AuFeO2 in R-3m | r2SCAN | total magnetic moment per atom: 0.00 Bohr magnetons per atom